ordered W$_{0.5}$Mo$_{0.5}$Se$_{2}$ (#187), Se-site F, site 2g at 0 0 0.37 by r2SCAN+rVV10 with HSE06 band edges -> unpaired electron number in the q = +1 state 0.00, unpaired electron number in the q = 0 state 1, unpaired electron number in the q = -1 state 0.00
ScInS$_{3}$ (#36), S-on-In antisite defect by r2SCAN+rVV10 with HSE06 band edges -> unpaired electron number in the q = +1 state 0.00, unpaired electron number in the q = 0 state 1, unpaired electron number in the q = -1 state 0.00
PbSb2O6-type calcium metaantimonate, O-site Cl by r2SCAN with HSE06 band edges (remark: further charges may be stable) -> unpaired electron number in the q = +1 state 0.00, unpaired electron number in the q = 0 state 1
ZnGaON (Pca21), Mg on Ga's site by r2SCAN with HSE06 band edges (remark: further charges may be stable) -> unpaired electron number in the q = 0 state 1, unpaired electron number in the q = -1 state 0.00
LiNbO3-type zinc metatitanate (#161), Zn-site Co by r2SCAN with HSE06 band edges (remark: further charges may be stable) -> unpaired electron number in the q = +3 state 2, unpaired electron number in the q = +2 state 1, unpaired electron number in the q = +1 state 0.00, unpaired electron number in the q = 0 state 3, unpaired electron number in the q = -1 state 2
2H-MoS2 (P63/mmc), interstitial Cr by r2SCAN+rVV10 with HSE06 band edges (remark: further charges may be stable) -> unpaired electron number in the q = +2 state 4, unpaired electron number in the q = +1 state 5
CsNaTe (#129), Te-site N by r2SCAN+rVV10 with HSE06 band edges -> unpaired electron number in the q = +2 state 1, unpaired electron number in the q = +1 state 2, unpaired electron number in the q = 0 state 1, unpaired electron number in the q = -1 state 0.00
germanium disulphide (#137), Ge-site Ga by r2SCAN+rVV10 with HSE06 band edges (remark: further charges may be stable) -> unpaired electron number in the q = 0 state 1, unpaired electron number in the q = -1 state 0.00
Hg$_{2}$P$_{2}$O$_{7}$·2H$_{2}$O (#2), Hg-site Ag, site 2i at 0.19 0.23 0.02 by r2SCAN with HSE06 band edges -> unpaired electron number in the q = +1 state 0.00, unpaired electron number in the q = 0 state 1, unpaired electron number in the q = -1 state 0.00
cubic Y2O3 (Ia-3), B on Y's site, site 8a at 0 0 0 by r2SCAN with HSE06 band edges (remark: further charges may be stable) -> unpaired electron number in the q = +4 state 0.00, unpaired electron number in the q = +1 state 1, unpaired electron number in the q = 0 state 0.00
Cs$_{2}$Sn(NH$_{2}$)$_{6}$ (#147), Cs-site vacancy by r2SCAN+rVV10 with HSE06 band edges (remark: further charges may be stable) -> unpaired electron number in the q = 0 state 1, unpaired electron number in the q = -1 state 0.00
TlHCO2 (Pnna), interstitial Cu by r2SCAN with HSE06 band edges (remark: further charges may be stable) -> unpaired electron number in the q = +2 state 1, unpaired electron number in the q = +1 state 0.00, unpaired electron number in the q = -1 state 0.00